Simulation summary

- loss of one Br atom from adsorbed HfNBr<sub>2</sub> to the Hf/N-terminated HfN(100) surface, leaving HfNBr* and Br*: rev-vdW-DF2 (remark: the program warned about an electronic state) Hf–Br distance in the transition state, breaking bond 3.55 Å, magnitude of the TS imaginary frequency with the slab atoms held fixed 43 cm⁻¹, net Bader charge of the adsorbate at the transition state -1.34 e, zero-point vibrational energy correction to the forward reaction barrier -0.02 eV